First-principles data

r²SCAN+rVV10 gives PdTe2 (palladium ditelluride) [Pnma, no. 62] a 4d-projected electron count per Pd site in the occupied bands of 9.1, an occupied Pd 4d band centre relative to EF of -3.75 eV, a 5s-projected electron count per Te site in the occupied bands of 1.9, an occupied Te 5s band centre relative to EF of -11.77 eV, a 5p-projected electron count per Te site in the occupied bands of 4.1 and an occupied Te 5p band centre relative to EF of -3.58 eV.

r²SCAN+U gives BaSrCuO3 [C2/m, no. 12] a 5p-projected electron count per Ba site in the occupied bands of 5.8, a centre of gravity of the occupied Ba 5p states with respect to the top of the valence band of -11.30 eV, a 3d-projected electron count per Cu site in the occupied bands of 9.3, a centre of gravity of the occupied Cu 3d states with respect to the top of the valence band of -3.90 eV, a 2p-projected electron count per O site in the occupied bands of 5.3 and a centre of gravity of the occupied O 2p states with respect to the top of the valence band of -1.98 eV.

r²SCAN predicts that NdZnSbO [P4/nmm] has a 5p-projected electron count per Sb site in the occupied bands of 4.4, a centre of gravity of the occupied Sb 5p states with respect to the top of the valence band of -2.78 eV, a 2p-projected electron count per O site in the occupied bands of 4.8 and a centre of gravity of the occupied O 2p states with respect to the top of the valence band of -4.52 eV.

r²SCAN+U predicts that CrTa2O5N [Cm, no. 8] has a 2p-projected electron count per N site in the occupied bands of 4.1 and a centre of gravity of the occupied N 2p states with respect to the top of the valence band of -2.18 eV.

r²SCAN gives Y3ZnIn2 [P-3m1, no. 164] a 5p-projected electron count per In site in the occupied bands of 2.4 and an occupied In 5p band centre relative to EF of -2.05 eV.

r²SCAN+rVV10 gives TlAg2RhBr6 [R-3, no. 148] a 6s-projected electron count per Tl site in the occupied bands of 1.9, a centre of gravity of the occupied Tl 6s states with respect to the top of the valence band of -4.20 eV, a 6p-projected electron count per Tl site in the occupied bands of 0.9, a 4d-projected electron count per Ag site in the occupied bands of 9.9, a centre of gravity of the occupied Ag 4d states with respect to the top of the valence band of -2.27 eV and a 4d-projected electron count per Rh site in the occupied bands of 7.8.

r²SCAN+rVV10 predicts that La6Si2Te3S [C2/m, no. 12] has a 5s-projected electron count per Te site in the occupied bands of 1.6, an occupied Te 5s band centre relative to EF of -11.75 eV, a 5p-projected electron count per Te site in the occupied bands of 4.4, an occupied Te 5p band centre relative to EF of -3.46 eV, a 3p-projected electron count per S site in the occupied bands of 4.6 and an occupied S 3p band centre relative to EF of -4.40 eV.

r²SCAN+U gives CrSn(SO4)2 [C2/m] a 3d-projected electron count per Cr site in the occupied bands of 4.3, a centre of gravity of the occupied Cr 3d states with respect to the top of the valence band of -1.88 eV, a 5s-projected electron count per Sn site in the occupied bands of 1.9, a centre of gravity of the occupied Sn 5s states with respect to the top of the valence band of -5.85 eV, a 5p-projected electron count per Sn site in the occupied bands of 0.7 and a centre of gravity of the occupied Sn 5p states with respect to the top of the valence band of -6.67 eV.

r²SCAN gives Zr3Ta4 [I4/mmm, no. 139] a 4d-projected electron count per Zr site in the occupied bands of 3.1, an occupied Zr 4d band centre relative to EF of -1.44 eV, a 5d-projected electron count per Ta site in the occupied bands of 4.0 and an occupied Ta 5d band centre relative to EF of -1.64 eV.

r²SCAN predicts that YThPt6 [P4/mmm, no. 123] has a 4d-projected electron count per Y site in the occupied bands of 2.1, an occupied Y 4d band centre relative to EF of -3.40 eV, a 6d-projected electron count per Th site in the occupied bands of 2.8, an occupied Th 6d band centre relative to EF of -3.88 eV, a 5f-projected electron count per Th site in the occupied bands of 0.7 and an occupied Th 5f band centre relative to EF of -2.88 eV.

r²SCAN gives TaV2Fe3 [P4/mmm] a 5d-projected electron count per Ta site in the occupied bands of 4.1, an occupied Ta 5d band centre relative to EF of -2.61 eV, a 3d-projected electron count per V site in the occupied bands of 3.9, an occupied V 3d band centre relative to EF of -2.39 eV, a 3d-projected electron count per Fe site in the occupied bands of 6.8 and an occupied Fe 3d band centre relative to EF of -2.71 eV.

r²SCAN predicts that Nb6RuPd [Pm-3, no. 200] has a 4d-projected electron count per Nb site in the occupied bands of 4.2, an occupied Nb 4d band centre relative to EF of -2.12 eV, a 4d-projected electron count per Ru site in the occupied bands of 7.2, an occupied Ru 4d band centre relative to EF of -2.62 eV, a 4d-projected electron count per Pd site in the occupied bands of 9.0 and an occupied Pd 4d band centre relative to EF of -4.03 eV.

r²SCAN predicts that Li3Ag5F8 [R-3m, no. 166] has a 4d-projected electron count per Ag site in the occupied bands of 9.9, a centre of gravity of the occupied Ag 4d states with respect to the top of the valence band of -2.53 eV, a 2p-projected electron count per F site in the occupied bands of 5.7 and a centre of gravity of the occupied F 2p states with respect to the top of the valence band of -4.68 eV.

r²SCAN+rVV10 gives C17H13NO [P-1, no. 2] a 2p-projected electron count per N site in the occupied bands of 3.7 and a centre of gravity of the occupied N 2p states with respect to the top of the valence band of -6.38 eV.

r²SCAN predicts that Ti3InH [Pm-3m] has a 3d-projected electron count per Ti site in the occupied bands of 3.0, an occupied Ti 3d band centre relative to EF of -1.41 eV, a 5s-projected electron count per In site in the occupied bands of 1.2, an occupied In 5s band centre relative to EF of -6.43 eV, a 5p-projected electron count per In site in the occupied bands of 2.8 and an occupied In 5p band centre relative to EF of -2.51 eV.

r²SCAN gives Ba2LaPaO6 [P2_1/c, no. 14] a 5p-projected electron count per Ba site in the occupied bands of 5.9, a centre of gravity of the occupied Ba 5p states with respect to the top of the valence band of -10.86 eV, a 5d-projected electron count per La site in the occupied bands of 1.3, a centre of gravity of the occupied La 5d states with respect to the top of the valence band of -2.09 eV, a 4f-projected electron count per La site in the occupied bands of 0.3 and a centre of gravity of the occupied La 4f states with respect to the top of the valence band of -1.13 eV.

r²SCAN predicts that Zn2Ge3O8 [C2/m, no. 12] has a 2p-projected electron count per O site in the occupied bands of 5.1 and a centre of gravity of the occupied O 2p states with respect to the top of the valence band of -3.11 eV.

r²SCAN+rVV10 predicts that Ba4SbAsI2 [P2/m, no. 10] has a 4s-projected electron count per As site in the occupied bands of 1.8, a centre of gravity of the occupied As 4s states with respect to the top of the valence band of -8.51 eV, a 4p-projected electron count per As site in the occupied bands of 5.0, a centre of gravity of the occupied As 4p states with respect to the top of the valence band of -0.55 eV, a 5p-projected electron count per I site in the occupied bands of 5.7 and a centre of gravity of the occupied I 5p states with respect to the top of the valence band of -3.76 eV.

r²SCAN+rVV10 gives C8H24F6N7NiP [P-1] a 2p-projected electron count per N site in the occupied bands of 3.5, a centre of gravity of the occupied N 2p states with respect to the top of the valence band of -5.30 eV, a 1s-projected electron count per H site in the occupied bands of 0.6, a centre of gravity of the occupied H 1s states with respect to the top of the valence band of -5.93 eV, a 2p-projected electron count per F site in the occupied bands of 5.4 and a centre of gravity of the occupied F 2p states with respect to the top of the valence band of -6.29 eV.

r²SCAN+rVV10 gives Ta6O13(TeO3)2 [P6_3/m, no. 176] a 2p-projected electron count per O site in the occupied bands of 4.9 and a centre of gravity of the occupied O 2p states with respect to the top of the valence band of -2.64 eV.

r²SCAN+U predicts that BiMn2O2(PO4) [Pnma, no. 62] has a 6s-projected electron count per Bi site in the occupied bands of 1.7, a centre of gravity of the occupied Bi 6s states with respect to the top of the valence band of -9.31 eV, a 6p-projected electron count per Bi site in the occupied bands of 1.4, a centre of gravity of the occupied Bi 6p states with respect to the top of the valence band of -4.39 eV, a 3d-projected electron count per Mn site in the occupied bands of 5.2 and a centre of gravity of the occupied Mn 3d states with respect to the top of the valence band of -2.67 eV.

r²SCAN predicts that Ti4PtBi2 [I4/mcm, no. 140] has a 6p-projected electron count per Bi site in the occupied bands of 3.8 and an occupied Bi 6p band centre relative to EF of -3.08 eV.

r²SCAN predicts that La2NiHfS5 [Cmc2_1, no. 36] has a 5d-projected electron count per La site in the occupied bands of 1.8, a 4f-projected electron count per La site in the occupied bands of 0.2, an occupied La 4f band centre relative to EF of -2.76 eV, a 3d-projected electron count per Ni site in the occupied bands of 8.8, an occupied Ni 3d band centre relative to EF of -1.61 eV and a 5d-projected electron count per Hf site in the occupied bands of 2.8.

r²SCAN predicts that Fe3RhSb8 [P2/m] has a 5p-projected electron count per Sb site in the occupied bands of 3.3 and an occupied Sb 5p band centre relative to EF of -3.18 eV.